When the reactant complex of the gas-phase abstraction Cu(P(CH3)3)(acac) + NH2 → Cu(CH3C(O)CHC(CH2)O)(P(CH3)3) + NH3 (doublet; acac: acetylacetonate) is calculated with ωB97X-D3(BJ), the entropy difference ΔS vs. free reactants (298 K, 1 bar) is -154.4 J/(mol K), the length of the additional Cu-N bond between the two reactants is 1.89 angstrom, the bond order (Mayer) of the additional Cu···N bonding interaction between the reactants is 0.87, the Hirshfeld fragment charge (first reactant) is 0.35 e and the net unpaired spin population on the atoms from the first reactant is 0.78.
When the reactant complex of the gas-phase ligand exchange InCl3 + SiH2I2 → InCl2I + SiH2ClI (singlet) is calculated with ωB97X-D3(BJ), the entropy difference ΔS vs. free reactants (298 K, 1 bar) is -152.8 J/(mol K) and the Hirshfeld fragment charge (first reactant) is -0.27 e.
We ran ωB97X-D3(BJ) (ωB97X-V for some structures) on the reactant complex of the gas-phase oxidative addition Ru(cymene) + CH3OH → RuH(cymene)(CH3O) (triplet; cymene: p-cymene) and found that its entropy difference ΔS vs. free reactants (298 K, 1 bar) is -157.7 J/(mol K).
When the product complex of the gas-phase protolysis NbCp(CO)4 + N2H4 → Nb(NH2NH)(CO)4 + CpH (singlet) is calculated with ωB97X-D3(BJ), the entropy difference ΔS vs. free reactants (298 K, 1 bar) is -165.2 J/(mol K) and the Hirshfeld fragment charge (first reactant) is 0.08 e.
When the reactant complex of the gas-phase ligand exchange Cu(P(CH3)3)Cp + AlCl3 → Cu(P(CH3)3)Cl + AlCpCl2 (singlet) is calculated with ωB97X-D3(BJ), the entropy difference ΔS vs. free reactants (298 K, 1 bar) is -163.6 J/(mol K) and the Hirshfeld fragment charge (first reactant) is 0.43 e.
When an intermediate in the gas-phase formation of Hf(CH3O)3Cl and Al(CH3O)Cl2 from Hf(CH3O)4 and AlCl3 via ligand exchange (singlet, with both the old and the new bonds) is calculated with ωB97X-D3(BJ), the entropy difference ΔS vs. free reactants (298 K, 1 bar) is -178.5 J/(mol K) and the Hirshfeld fragment charge (first reactant) is 0.16 e.
We ran ωB97X-D3(BJ) on the product complex of the gas-phase protolysis TaH2Cp2I + HI → TaHCp2I2 + H2 (singlet) and found that its entropy difference ΔS vs. free reactants (298 K, 1 bar) is -102.1 J/(mol K) and its Hirshfeld fragment charge (first reactant) is 0.26 e.
We ran ωB97X-D3(BJ) on the reactant complex of the gas-phase abstraction Cu(Me-amd) + OH → Cu(CH3NC(CH3)NCH2) + H2O (doublet; Me-amd: N,N'-dimethylacetamidinate) and found that its entropy difference ΔS vs. free reactants (298 K, 1 bar) is -131.3 J/(mol K), its length of the additional Cu-O bond between the two reactants is 1.78 angstrom, its bond order (Mayer) of the additional Cu···O bonding interaction between the reactants is 1.07, its Hirshfeld fragment charge (first reactant) is 0.36 e and its net unpaired spin population on the atoms from the first reactant is 0.83.
When the post-reaction complex of the gas-phase protolysis ZrHF3 + H2 → ZrH2F2 + HF (singlet) is calculated with ωB97X-D3(BJ), the entropy difference ΔS vs. free reactants (298 K, 1 bar) is -94.6 J/(mol K) and the Hirshfeld fragment charge (first reactant) is -0.06 e.
When an intermediate of the gas-phase protolysis IrCl(CO)3 + CH3CH(CH3)OH → Ir(CH3CH(CH3)O)(CO)3 + HCl (singlet, whose only reacting bonds are the old H-O and the new Ir-O, off the path) is calculated with ωB97X-D3(BJ), the entropy difference ΔS vs. free reactants (298 K, 1 bar) is -172.7 J/(mol K) and the Hirshfeld fragment charge (first reactant) is -0.12 e.
When the product complex of the gas-phase ligand exchange Ir(hfac)(CO)2 + SiH2Cl2 → IrCl(CO)2 + SiH2ClOC(CF3)(CHC(CF3)(O)) (singlet; hfac: hexafluoroacetylacetonate) is calculated with ωB97X-D3(BJ), the entropy difference ΔS vs. free reactants (298 K, 1 bar) is -176.3 J/(mol K), the length of the additional Ir-Cl bond between the two reactants is 2.40 angstrom, the bond order (Mayer) of the additional Ir···Cl bonding interaction between the reactants is 0.46 and the Hirshfeld fragment charge (first reactant) is 0.09 e.
We ran ωB97X-D3(BJ) on the initial complex formed between Ti(CH3)Cl3 and N2H4 in the gas phase before protolytic cleavage to Ti(NH2NH)(CH3)Cl2 and HCl (singlet) and found that its entropy difference ΔS vs. free reactants (298 K, 1 bar) is -159.5 J/(mol K) and its Hirshfeld fragment charge (first reactant) is -0.23 e.
When an intermediate in the gas-phase formation of InF2I and SiH2FI from InF3 and SiH2I2 via ligand exchange (singlet, with both the old and the new bonds, off the path) is calculated with ωB97X-D3(BJ), the entropy difference ΔS vs. free reactants (298 K, 1 bar) is -159.0 J/(mol K) and the Hirshfeld fragment charge (first reactant) is -0.14 e.
When the pre-reactive complex in the gas-phase reaction of PtF6 with (CH3)3CNH2 forming Pt((CH3)3CNH)F5 and HF (triplet) is calculated with ωB97X-D3(BJ), the entropy difference ΔS vs. free reactants (298 K, 1 bar) is -132.2 J/(mol K), the Hirshfeld fragment charge (first reactant) is -0.65 e and the net unpaired spin population on the atoms from the first reactant is 1.03.
We ran ωB97X-D3(BJ) on the product complex of the gas-phase reaction Hf(CH3)2Cp2 + HOSiH2OSiH2OH → Hf(OSiH2OSiH2OH)(CH3)2Cp + CpH (singlet; path: direct proton transfer from the second OH; second reactant: a molecular model of a pair of neighbouring silanols; surface modeled: silica) and found that its entropy difference ΔS vs. free reactants (298 K, 1 bar) is -189.1 J/(mol K), its length of the additional Hf-O bond between the two reactants is 2.49 angstrom, its bond order (Mayer) of the additional Hf···O bonding interaction between the reactants is 0.25 and its Hirshfeld fragment charge (first reactant) is 0.21 e.
We ran ωB97X-D3(BJ) on the product complex of the gas-phase protolysis Rh(EtCp)(chd) + CH3OH → Rh(CH3O)(chd) + EtCpH (singlet; EtCpH: 1-ethylcyclopentadiene, chd: 1,3-cyclohexadiene) and found that its entropy difference ΔS vs. free reactants (298 K, 1 bar) is -161.3 J/(mol K) and its Hirshfeld fragment charge (first reactant) is 0.29 e.
When the reactant complex of the gas-phase abstraction WH2Cp2 + Br → WHCp2 + HBr (doublet) is calculated with ωB97X-D3(BJ), the entropy difference ΔS vs. free reactants (298 K, 1 bar) is -112.3 J/(mol K), the length of the additional W-Br bond between the two reactants is 3.17 angstrom, the bond order (Mayer) of the additional W···Br bonding interaction between the reactants is 0.56, the Hirshfeld fragment charge (first reactant) is 0.47 e and the net unpaired spin population on the atoms from the first reactant is 0.74.
When the prereaction complex for the ligand exchange MoO2Cl2(g) + Ga(CH3)3(g) → MoO2(CH3)Cl(g) + Ga(CH3)2Cl(g) (singlet) is calculated with ωB97X-D3(BJ), the entropy difference ΔS vs. free reactants (298 K, 1 bar) is -158.2 J/(mol K) and the Hirshfeld fragment charge (first reactant) is 0.14 e.
We ran ωB97X-D3(BJ) on the reactant complex of the gas-phase oxidative addition Pt(PF3)3 + CH3CH2I → Pt(C2H5)I(PF3)3 (singlet) and found that its entropy difference ΔS vs. free reactants (298 K, 1 bar) is -165.8 J/(mol K) and its Hirshfeld fragment charge (first reactant) is -0.17 e.
When the reactant complex of the gas-phase protolysis TiHF3 + H2 → TiH2F2 + HF (singlet) is calculated with ωB97X-D3(BJ), the entropy difference ΔS vs. free reactants (298 K, 1 bar) is -74.3 J/(mol K) and the Hirshfeld fragment charge (first reactant) is -0.05 e.
When an intermediate of the gas-phase silylation Ir(acac)(cod) + SiH2Cl2 → Ir(SiHCl2)(cod) + Hacac (singlet, whose only reacting bonds are the old Ir-O and the new Ir-Si; Hacac: acetylacetone (enol), acac: acetylacetonate, cod: 1,5-cyclooctadiene) is calculated with ωB97X-D3(BJ), the entropy difference ΔS vs. free reactants (298 K, 1 bar) is -178.8 J/(mol K), the length of the additional Ir-H bond between the two reactants is 1.57 angstrom, the bond order (Mayer) of the additional Ir···H bonding interaction between the reactants is 0.85 and the Hirshfeld fragment charge (first reactant) is 0.21 e.
We ran ωB97X-D3(BJ) on the reactant complex of the gas-phase oxidative addition NbHCp2 + N2H4 → NbH(NH2)2Cp2 (triplet) and found that its entropy difference ΔS vs. free reactants (298 K, 1 bar) is -130.9 J/(mol K), its Hirshfeld fragment charge (first reactant) is 0.04 e and its net unpaired spin population on the atoms from the first reactant is 1.96.
When the reactant complex of the gas-phase abstraction Ti(N(CH3)2)2Cl2 + O → Ti(CH3NCH2)(N(CH3)2)Cl2 + OH (triplet) is calculated with ωB97X-D3(BJ), the entropy difference ΔS vs. free reactants (298 K, 1 bar) is -104.6 J/(mol K), the length of the additional Ti-O bond between the two reactants is 1.60 angstrom, the bond order (Mayer) of the additional Ti···O bonding interaction between the reactants is 2.22, the Hirshfeld fragment charge (first reactant) is 0.40 e and the net unpaired spin population on the atoms from the first reactant is 1.99.